At the r2SCAN+SOC level, a neutral As-on-Al antisite in monoclinic In3AlAs3Sb (Pm, #6) (relative to the pure elements, supercell of 32 atoms) (remark: doubtful: it includes the strain energy of another functional's geometry) shows a formation energy E_f of 2.0 eV.

At the PBEsol level, a neutral In-on-Ga antisite (site 2 of 3) in monoclinic InGa5P6 (P2, #3) (relative to the pure elements, supercell of 24 atoms) shows a formation energy E_f of 0.5 eV.

According to r2SCAN+rVV10, a neutral Al-on-Ag antisite (next to 2 Ag, 6 Al and 4 Co) in monoclinic Co3Ag2Al3 (C2, #5) (relative to the pure elements, supercell of 32 atoms) (remark: doubtful: it includes the strain energy of another functional's geometry) has a formation energy E_f of -0.5 eV.

According to mBEEF, a neutral Pt interstitial in PtAu2 (I4/mmm) (27-atom cell, Au-rich) (remark: doubtful: it includes the strain energy of another functional's geometry) has a formation energy E_f of 4.1 eV.

According to LDA, a neutral missing Sn atom in tetragonal TiMoSn (I4/mmm, #139) (relative to the pure elements, supercell of 30 atoms) (remark: doubtful: it includes the strain energy of another functional's geometry) has a formation energy E_f of 2.0 eV.

At the r²SCAN level, a neutral O self-interstitial in orthorhombic YSO (Cmce, #64) (relative to the pure elements, supercell of 36 atoms) shows a formation energy E_f of -0.8 eV.

At the GAM level, a neutral H interstitial defect in monoclinic CdZn6O7 (C2, #5) (relative to the pure elements, supercell of 28 atoms) (remark: doubtful: it includes the strain energy of another functional's geometry) shows a formation energy E_f of 1.2 eV.

At the r2SCAN+D4 level, a neutral Zn-on-Ag antisite in AgZn4 (C2/m) (30-atom cell, Zn-rich) (remark: doubtful: it includes the strain energy of another functional's geometry) shows a formation energy E_f of 0.4 eV.

According to PBEsol, a neutral Ru-on-vanadium antisite in tetragonal NbVRu2 (P4/mmm, #123) (relative to the pure elements, supercell of 32 atoms) has a formation energy E_f of 1.9 eV.

According to PET-OMat-S (machine-learned potential), a neutral missing Mg atom (next to 1 S and 3 Se) in monoclinic MgCdSSe (Cm, #8) (relative to the pure elements, supercell of 36 atoms) has a formation energy E_f of 4.7 eV.

According to r²SCAN, a neutral Sb-on-Pt antisite in orthorhombic PtSiSb (Pbca, #61) (relative to the pure elements, supercell of 24 atoms) has a formation energy E_f of 4.4 eV.

At the r²SCAN level, a neutral missing Zn atom in trigonal MgZn2O3 (P-3m1, #164) (relative to the pure elements, supercell of 24 atoms) shows a formation energy E_f of 5.3 eV.

According to r2SCAN+SOC, a neutral Se vacancy (site 3 of 5) in Zn8SSe7 (Cm) (32-atom cell, from the pure elements) (remark: doubtful: it includes the strain energy of another functional's geometry) has a formation energy E_f of 3.9 eV.

At the mBEEF level, a neutral Ag-on-Zr antisite in cubic ScZrIrAg (F-43m, #216) (relative to the pure elements, supercell of 32 atoms) shows a formation energy E_f of 0.7 eV.

According to r²SCAN, a neutral Al-on-Ga antisite in tetragonal GaAl2N3 (P4/nmm, #129) (relative to the pure elements, supercell of 48 atoms) has a formation energy E_f of -2.6 eV.

According to PBEsol, a neutral missing Mn atom in monoclinic Na2MnSnO4 (P2/m, #10) (relative to the pure elements, supercell of 32 atoms) has a formation energy E_f of 0.0 eV.

According to PBEsol, a neutral missing In atom (next to 4 Ag and 4 In) in monoclinic Sr3Ag8In3 (C2/m, #12) (relative to the pure elements, supercell of 28 atoms) has a formation energy E_f of 1.0 eV.

At the r²SCAN level, a neutral missing Fr atom in cubic Fr2AgInCl6 (Fm-3m, #225) (relative to the pure elements, supercell of 40 atoms) shows a formation energy E_f of 5.4 eV.

At the r²SCAN level, a neutral Sn-on-Mn antisite in orthorhombic CuMnSnSe4 (Imma, #74) (relative to the pure elements, supercell of 28 atoms) (remark: doubtful: it includes the strain energy of another functional's geometry) shows a formation energy E_f of 1.6 eV.

According to r2SCAN+SOC, a neutral Ga-on-Cu antisite in tetragonal Y2Pd4CuGa3 (P-4m2, #115) (relative to the pure elements, supercell of 40 atoms) (remark: doubtful: it includes the strain energy of another functional's geometry) has a formation energy E_f of -0.7 eV.

At the PBEsol level, a neutral missing Bi atom in monoclinic KP2BiS6 (P2_1, #4) (relative to the pure elements, supercell of 40 atoms) shows a formation energy E_f of 3.8 eV.

According to PET-MAD-S 1.6+D3(BJ) (machine-learned potential), a neutral missing Au atom (next to 6 Au and 8 Rb) in tetragonal FrRb2Au3 (P4/mmm, #123) (relative to the pure elements, supercell of 24 atoms) has a formation energy E_f of 0.2 eV.

According to PET-OMat-S (machine-learned potential), a neutral Co vacancy in Sc2IrCo (Fm-3m) (32-atom cell, from the pure elements) has a formation energy E_f of 0.7 eV.

According to HSE06, a neutral missing Si atom (next to 3 Hf and 6 Pd) in trigonal HfPdSi (P31m, #157) (relative to the pure elements, supercell of 27 atoms) (remark: doubtful: it includes the strain energy of another functional's geometry) has a formation energy E_f of 1.6 eV.

According to HSE06, a neutral Ge vacancy in Ba2Au6Ge3 (P31m) (33-atom cell, from the pure elements) (remark: doubtful: it includes the strain energy of another functional's geometry) has a formation energy E_f of 0.4 eV.

According to HSE06, a neutral missing Nb atom (14-fold site) in orthorhombic TaNb2W2Mo (Amm2, #38) (relative to the pure elements, supercell of 24 atoms) (remark: doubtful: it includes the strain energy of another functional's geometry) has a formation energy E_f of 3.8 eV.

According to PET-OMat-S (machine-learned potential), a neutral S vacancy (site 1 of 2) in Cd2SSe (P-1) (36-atom cell, from the pure elements) has a formation energy E_f of 1.6 eV.

According to optB88-vdW, a neutral Sn-on-In antisite in Rh6In3B2Sn2 (P-62m) (26-atom cell, from the pure elements) (remark: doubtful: it includes the strain energy of another functional's geometry) has a formation energy E_f of -0.2 eV.

At the optB88-vdW level, a neutral missing S atom (next to 1 Ta and 2 Zr) in rhombohedral Zr3TaS8 (R-3m, #166) (relative to the pure elements, supercell of 24 atoms) (remark: doubtful: it includes the strain energy of another functional's geometry) shows a formation energy E_f of 4.1 eV.

According to r2SCAN+SOC, a neutral He interstitial defect in monoclinic SrMg7Al5 (Cm, #8) (relative to the pure elements, supercell of 26 atoms) (remark: doubtful: it includes the strain energy of another functional's geometry) has a formation energy E_f of 1.8 eV.

According to HSE06, a neutral missing S atom (site 4 of 6) in rhombohedral Zn7S6Te (R3m, #160) (relative to the pure elements, supercell of 42 atoms) (remark: doubtful: it includes the strain energy of another functional's geometry) has a formation energy E_f of 4.0 eV.

At the r2SCAN+SOC level, a neutral Ga-on-Ir antisite in BaIrGa6 (P4/mmm) (32-atom cell, from the pure elements) (remark: doubtful: it includes the strain energy of another functional's geometry) shows a formation energy E_f of 0.9 eV.